First-principles data

## GdCrO3 (space group Pnma), N substituting for O (4-fold site), 1 in 24
r²SCAN results
remark: not the ground state
net spin moment of the cell: 79 μB
largest spin moment on one atom: 6.941 μB

## Zn2In3 (space group P4/mbm), (101) surface, 12.6 Å film
HISS results
work function: 4.11 eV

## GaAuBa₄ (space group #123), Y atom occupying a Ba lattice site (next to 5 Ba and 4 Ga), 1 in every 16 substituted
r²SCAN results
lattice constant a: 4.043 Å
lattice constant c: 15.38 Å
mean distance from the doped site to its 9 nearest neighbours: 3.557 Å
change in volume per atom: -3.585 %

## ZrTiZnGa (space group I-4m2)
SG4 results
density of states within about 0.4 eV of the Fermi level: 0.786 states/eV per atom

## RhSrKH₆ (space group #216), Ir atom occupying a Rh lattice site, 1 in every 8 substituted
SevenNet-l3i5 (machine-learned potential) results
substitution energy: -0.50 eV

## SnPd₅Te₂, two-dimensional (2D) nanosheet
HSE06 results
density of states within about 0.4 eV of the Fermi level: 0.344 states/eV per atom

## AlCu₃Ca₂ (space group #194)
r²SCAN results
density of states within about 0.4 eV of the Fermi level: 0.451 states/eV per atom

## delafossite copper indium oxide
B3PW91 results
calculated widest gap near the Fermi level: 2.036 eV
calculated gap between filled and empty levels: 2.036 eV

## TiScP (space group #129), neutral interstitial N atom, periodic cell with 48 atoms
r²SCAN results
density of states within about 0.4 eV of the Fermi level: 0.710 states/eV per atom

## Mo₈V₃ (space group #12)
r²SCAN results
formation energy: -0.11 eV/atom

## ZnNiCoTi (space group #216), neutral Ti on the Co site, periodic cell with 32 atoms
PBEsol results
mean outward shift of the defect site's first shell of neighbours: 0.083 Å
largest shift of a host atom: 0.101 Å

## BiCaO₃ (space group #146)
r²SCAN results
calculated widest gap near the Fermi level: 2.263 eV
calculated gap between filled and empty levels: 2.263 eV

## MnCa₂Br₆, neutral Ca monovacancy in a sheet, periodic cell with 27 atoms
r²SCAN results
net spin moment of the cell: 13 μB
largest spin moment on one atom: 4.558 μB

## HfLa₂SrO₆ (space group #146), P atom occupying an O lattice site (next to 1 Hf, 2 La and 1 Sr), 1 in every 18 substituted
PBEsol results
net spin moment of the cell: 1 μB
largest spin moment on one atom: 0.539 μB

## Al3AsSb2 (space group I-4m2), (100) surface, 4.3 Å film
PET-OMAD-S (machine-learned potential) results
surface energy: 0.57 J/m2

## MnNa₂GeO₄ (space group #7), neutral Mn monovacancy, periodic cell with 32 atoms
r2SCAN+rVV10 results
net spin moment of the cell: 13 μB
largest spin moment on one atom: 4.170 μB

## Cu₃Ag₅ (space group #12)
r²SCAN results
shortest distance between two atoms: 2.480 Å

## Al₂In₂As₃Sb (space group #25), Te atom occupying an As lattice site (site 3 of 3), 1 in every 12 substituted
HSE06 results
calculated widest gap near the Fermi level: 0.732 eV
calculated gap between filled and empty levels: 0.000 eV

## calcium monoaluminate (CaAl₂O₄) (space group #11), (010) slab, 3.8 Å thick layer
rigid-ion Morse (force field) results
surface energy: 1.54 J/m2

## HgSbTeI (space group Cm), In substituting for Hg, 1 in 6
LDA results
remark: doubtful: it includes the strain energy of another functional's geometry
substitution energy: 0.41 eV

## (001)-oriented Ba₄GeBr₄ surface (space group #12), 10.0 Å thick layer
PBEsol results
surface energy: 0.11 J/m2

## (100)-oriented Al₅NiPtBa surface (space group #44), 4.1 Å thick layer
HSE06 results
work function: 3.09 eV

## MnP-type palladium monosilicide, Ni atom occupying a Pd lattice site, 1 in every 16 substituted
r²SCAN results
substitution energy: 0.31 eV

## (001)-oriented Sn₄NiPd surface (space group #14), 10.2 Å thick layer
r²SCAN results
density of states within about 0.2 eV of the Fermi level: 0.388 states/eV per atom

## trichromium dicarbide (Cr₃C₂) (space group #63), (110) slab, 5.3 Å thick layer
PBEsol results
surface energy: 3.26 J/m2

## BaVF6 (space group R-3), (11-20) surface, 7.4 Å film
r²SCAN results
mean distance to the nearest neighbour: 1.955 Å
distance between the film's outermost nuclei: 6.295 Å
shortest distance between two atoms: 1.792 Å

## RhTiSc (space group #129), Fe atom occupying a Rh lattice site, 1 in every 8 substituted
HSE06 results
density of states within about 0.4 eV of the Fermi level: 0.495 states/eV per atom

## Hf6RuIn2 (space group P-62m), Ag substituting for In, 1 in 6
PBEsol results
substitution energy: 0.99 eV

## ZnCe₂BaS₅ (space group #140), neutral Ba monovacancy, periodic cell with 36 atoms
PBEsol+SOC results
remark: doubtful: the moment doesn't fit the electron count, so bands are partly filled on this k-mesh
net spin moment of the cell: 5.636 μB
largest spin moment on one atom: 0.705 μB
largest orbital moment on one atom, in size: 0.716 μB

## (100)-oriented AlNi₂Ti₂ surface (space group #127), 10.1 Å thick layer
HSE06 results
density of states within about 0.2 eV of the Fermi level: 0.606 states/eV per atom

## Zr₂S₃Se (space group #31), two-dimensional (2D) nanosheet, 1 ML
rVV10 results
formation energy: -1.51 eV/atom

## neptunium disilicide (NpSi₂) (space group #15)
PBEsol results
lattice constant a: 5.487 Å
lattice constant b: 5.481 Å
lattice constant c: 7.520 Å